4H-SiC, Pd dopant on a Si site, 4H structure, h site of the Si sublattice, defect charge +2, scattering by free carriers omitted, mean over directions / PBEsol (partly with r²SCAN force constants) + T-matrix and Boltzmann transport (remark: the same calculation in r2SCAN missed its lab check on dopants that give free carriers; the defect's scattering is probably a little low; rough, as it's largely extrapolated to long waves; from a small supercell, whose images affect the defect strongly) / lattice thermal conductivity at 300 K (1e21 defects/cm³): 51.7 W/(m K)